Calculated properties

Within LDA, ScPt₂Zn [I4/mmm] (uniaxial strain ∥ [100]: -0.75%) is found to have a density of states N(E) averaged over approximately EF ± 0.2 eV of 0.283 states/eV per atom, a mean Fermi speed of 7.478 10⁵ m/s, a total energy per atom referenced to zero strain of 0.420 meV/atom and a uniaxial stress (+ tensile, − compressive) of -1.102 GPa.

Within r2SCAN, MnAlO₃ [R3̄] (remark: not the ground state) is found to have a computed band gap of 0.00 eV.

Within LDA, Ca₃MgO [Pm3̄m] (lattice parameters set to Ba₃MgO values) is found to have a density of states N(E) averaged over approximately EF ± 0.2 eV of 0.614 states/eV per atom.

TiTaCr₄ [F4̄3m] (-1% isotropic strain within the (110) plane) was studied in SCAN+rVV10, where its density of states N(E) averaged over approximately EF ± 0.2 eV equals 0.567 states/eV per atom, its total energy per atom referenced to zero strain equals 2.854 meV/atom and its average in-plane stress (tensile positive) equals -3.637 GPa.

Within HSE06, HfAg₂In [F4̄3m] is found to have a computed band gap of 0.00 eV.

Ga₃AlP₂Sb₂ [P3m1] (lattice parameters set to Ga₃AlP₂As₂ values) was studied in N12-SX, where its computed band gap equals 0.55 eV.

WTeCl₄ [P1̄] was studied in r²SCAN+D3(BJ) (remark: doubtful), where its electron band mass equals 2.50 m0.

Within PBEsol, In₃AlP₃Bi [R3m] is found to have a Voigt–Reuss–Hill shear modulus of 27.12 GPa, a VRH Young's modulus of 70.54 GPa, an elastic constant C11 of 98.21 GPa, an elastic constant C12 of 40.40 GPa, an elastic constant C13 of 35.93 GPa and an elastic constant C33 of 110.2 GPa.

Within r2SCAN, Mn₂Fe₂PdCo [P2/m] is found to have a frequency of the lowest Γ-point optical mode (negative values denote imaginary frequencies) of 91.36 cm⁻¹.

Within PBEsol, Ti₂TaGe₃ [Pmmm] is found to have a ρ of 8.766 g/cm^3, an avg. NN distance rNN of 2.762 Å, a lattice parameter a of 2.891 Å, a lattice parameter b of 3.735 Å, a length of lattice vector c of 8.675 Å and a Ge-site bond length averaged over the 12 nearest neighbours of 2.810 Å.

Within PBEsol, Zn5Ag [P4/mmm] is found to have a frequency of the lowest Γ-point optical mode (negative values denote imaginary frequencies) of 49.77 cm⁻¹.

Within PET-OMat-S (machine-learned potential), TaCu₃ [P4/mmm] (remark: doubtful) is found to have a mean atomic volume of 13.9 Å³/atom.

Within PET-MAD-S 1.6 (machine-learned potential), NaAuF₂ [P6₃/mmc] (remark: without LO-TO splitting) is found to have a highest optical phonon frequency at Γ of 375 cm⁻¹.

Ag₂CdZn₃AlGaS₈ [P1] was studied in r2SCAN, where its computed smallest direct gap equals 2.206 eV.

Within HSE06, Sc₂SbSe [R3m] (remark: doubtful: it includes the strain energy of another functional's geometry) is found to have a formation enthalpy of -1.33 eV/atom.

Within PBEsol, TiRhNi2 [P4/mmm] is found to have a net magnetization of 0.08 μB per atom.